DFT results

compound	theory	remark	result
a-ZrO2–largely disordered ReTl interface, with 4.5 O/nm² at the interface	r2SCAN meta-GGA	a learned potential made the glass	work function of the parted electrode 4.375 eV
a-ZrO2–crystalline Hf3VC4 interface	r2SCAN meta-GGA	a learned potential made the glass	work function of the parted electrode 3.525 eV; unrelaxed work of separation 2.405 J/m²
a-ZrO2–crystalline WZrN2 interface, with 7 O/nm² at the interface	r2SCAN meta-GGA	a learned potential made the glass	work function of the parted electrode 4.853 eV
a-Al2O3–crystalline NbAlN2 interface, with 4.5 O/nm² at the interface	r2SCAN meta-GGA	a learned potential made the glass	work function of the parted electrode 5.736 eV